DFT results

Compound; Symmetry; Functional; Remark; Result
CsKBiF₆; P3m1, No. 156; r2SCAN; -; highest zone-center phonon frequency of the computed cell 468.8 cm^-1
NaLaHf₂O₆; R3, No. 146; PBEsol; -; highest zone-center phonon frequency of the computed cell 798.8 cm^-1
CaZnMo₂O₈; I-4, No. 82; PBEsol; -; highest zone-center phonon frequency of the computed cell 864.6 cm^-1
Be₂Zn₃CdS₄Te₂; P1, No. 1; r2SCAN; -; highest zone-center phonon frequency of the computed cell 540.3 cm^-1
NaLi2ScP2; P-3m1; HSE06; -; highest zone-center phonon frequency of the computed cell 498.6 cm^-1
SrCaTi₂F₁₀; C2, No. 5; r2SCAN; -; "highest zone-center phonon frequency of the computed cell 588.4 cm^-1; max. atomic spin moment ms 0.755 Bohr magnetons; mixing enthalpy with respect to C2/c CaTiF₅ and C2/c SrTiF₅ 1.861 meV per atom"
Cd₄SnSiO₈; P2/m, No. 10; HSE06; -; highest zone-center phonon frequency of the computed cell 810.4 cm^-1
ScBi₃Se₄Te₂; Cm, No. 8; PET-OMAD-S+D3(BJ) (machine-learned potential); -; highest zone-center phonon frequency of the computed cell 229.8 cm^-1
K3RbMg4Bi4; I4mm; HSE06; -; "highest zone-center phonon frequency of the computed cell 250.9 cm^-1; mixing enthalpy with respect to P4/nmm RbMgBi and P4/nmm KMgBi 1.575 meV per atom"
AgGeNS; C2/c, No. 15; PBEsol; -; highest zone-center phonon frequency of the computed cell 882.7 cm^-1
TiGeSn₂S₄Se₄; P1, No. 1; r2SCAN+D3(BJ); -; "highest zone-center phonon frequency of the computed cell 421.1 cm^-1; mixing enthalpy with respect to Cm GeSnS₂Se₂ and Cm TiSnS₂Se₂ 6.298 meV per atom"
Sb2Sc2SeS3Te2; Cm; rVV10; -; "highest zone-center phonon frequency of the computed cell 269.5 cm^-1; mixing enthalpy with respect to Cm SbScSe₂Te and Cm SbScS₂Te 18.66 meV per atom"
ordered Cs₀.₂Rb₀.₈Cl; Immm, No. 71; HSE06; -; highest zone-center phonon frequency of the computed cell 147.0 cm^-1
ordered Sn₀.₇₅Ge₀.₂₅Te; Pm-3m, No. 221; LDA; -; highest zone-center phonon frequency of the computed cell 104.5 cm^-1
W2S3Te; Pm; rVV10; -; highest zone-center phonon frequency of the computed cell 391.1 cm^-1
2H-AuAlO2; P63/mmc; r2SCAN; -; highest zone-center phonon frequency of the computed cell 796.5 cm^-1
GaAl₂InPAs₃; Pm, No. 6; PBEsol; -; "highest zone-center phonon frequency of the computed cell 415.1 cm^-1; mixing enthalpy with respect to Pmm2 GaAl₃PAs₃ and Pmm2 GaIn₃PAs₃ 5.431 meV per atom"
MnCo₂S₄; P-1, No. 2; r2SCAN; "not the ground state; doubtful: it relaxed to a cell whose proportions differ from the given one's by over 8%"; "highest zone-center phonon frequency of the computed cell 380.3 cm^-1; max. atomic spin moment ms 4.199 Bohr magnetons"
rutile-type ZrO₂; P4₂/mnm, No. 136; PBEsol; -; highest zone-center phonon frequency of the computed cell 767.8 cm^-1
In3AlSb2Te6; C2/m; PBEsol; -; "highest zone-center phonon frequency of the computed cell 194.3 cm^-1; mixing enthalpy with respect to R-3m InSbTe₂ and R-3m InAlTe₂ 9.791 meV per atom"
Hg3ZnSeTe3; Cm; r2SCAN; -; highest zone-center phonon frequency of the computed cell 184.6 cm^-1
Ag₂Al₂S₃O; Pc, No. 7; HSE06; -; "highest zone-center phonon frequency of the computed cell 885.5 cm^-1; mixing enthalpy with respect to Pna21 AgAlO₂ and Pna21 AgAlS₂ 11.65 meV per atom"
ZrS₂; P2₁/c, No. 14; r2SCAN; -; highest zone-center phonon frequency of the computed cell 395.8 cm^-1
K₂ScSbTeS₃; Pm, No. 6; r2SCAN; -; "highest zone-center phonon frequency of the computed cell 283.2 cm^-1; mixing enthalpy with respect to P2/m K₂ScSbTe₄ and P2/m K₂ScSbS₄ 40.10 meV per atom"
Hf₂SSe₂Te; Pm, No. 6; rVV10; -; highest zone-center phonon frequency of the computed cell 274.5 cm^-1
SnO₂; Ibam, No. 72; PBEsol; -; highest zone-center phonon frequency of the computed cell 846.6 cm^-1
Cd₆Te₅Se; Cm, No. 8; HSE06; -; "highest zone-center phonon frequency of the computed cell 171.8 cm^-1; mixing enthalpy with respect to R3m CdSe and R3m CdTe 8.407 meV per atom"
Ba₂Sc₂Ag₂S₄TeSe; Amm2, No. 38; r2SCAN; -; highest zone-center phonon frequency of the computed cell 295.5 cm^-1
HgCu; R-3m; PET-OMat-S (machine-learned potential); -; highest zone-center phonon frequency of the computed cell 136.5 cm^-1
SnSiGe₅C; Cm, No. 8; GFN1-xTB (tight binding); -; "highest zone-center phonon frequency of the computed cell 505.9 cm^-1; mixing enthalpy with respect to Cm SnSi₆C and Cm SnGe₆C 21.60 meV per atom"
Hg₄SSe₂Te; I-42m, No. 121; N12; -; highest zone-center phonon frequency of the computed cell 226.4 cm^-1
Ag₂CdGeS₂Te₂; C2, No. 5; HSE06; -; highest zone-center phonon frequency of the computed cell 359.7 cm^-1